r²SCAN run on a-InGaZnO (In:Ga:Zn = 1:3:2), Ga atom (neighbours O at 1.81, 1.84, 1.85 and 1.90 Å; nearest metal Ga at 2.81 Å; 4.28 Å from the defect) at interstitial H (charge 0; as H on metal; nearest metals Zn at 1.7 Å, Ga at 2.8 Å, Ga at 2.8 Å, Zn at 3.0 Å and Zn at 3.1 Å) (remark: a learned potential made the glass; the structure isn't a minimum in HSE06; this form is never the stable one in HSE06) finished: s-channel spin population in the atom's projector augmented-wave sphere = 0.002 electrons, n_p↑ − n_p↓ within the atomic PAW sphere = 0.004 electrons, d component of the site-projected spin magnetisation (PAW sphere) = 0.001 electrons
HSE06 on r2SCAN geometries run on a-InGaZnO (In:Ga:Zn = 5:1:6), In atom (neighbours O at 2.05, 2.07, 2.14 and 2.53 Å; nearest metal Ga at 2.83 Å; 1.96 Å from the defect) with the most spin in its sphere at an O vacancy (charge +1; the missing O was bonded to 2 In and 1 Ga; nearest metals Ga at 1.6 Å, In at 2.0 Å, Zn at 3.2 Å, Zn at 3.3 Å and In at 3.3 Å) (remark: a learned potential made the glass; this form is never the stable one in HSE06) finished: s-channel spin population in the atom's projector augmented-wave sphere = 0.061 electrons, n_p↑ − n_p↓ within the atomic PAW sphere = 0.084 electrons, d component of the site-projected spin magnetisation (PAW sphere) = 0.012 electrons